formula; space group; system; method; remark; result
NaAlS2; I-4m2; -; rSCAN; doubtful: it includes the strain energy of another functional's geometry; formation enthalpy -1.36 eV per atom
Mn5Fe3N2; I4/mmm; -; HSE06 hybrid DFT; -; "mean density of states in a window of roughly ±0.4 eV centred on EF 0.202 states/eV per atom; spin polarization near the Fermi level -48.38 %; largest single-site spin moment (m_max) 3.526 Bohr magnetons; Mn4N–Fe4N mixing energy (Pm-3m endmembers as reference) -104.2 meV per atom"
LaBiRuAlO6; R3; at 3 GPa; BEEF-vdW; -; net spin moment 0.10 μ_B/atom
YMn2Ga2C; P4/mmm; -; r2SCAN meta-GGA; -; "cell length a 4.024 Å; unit-cell parameter c 5.541 Å; calculated density 6.482 g cm⁻³; average nearest-neighbor distance 2.279 Å"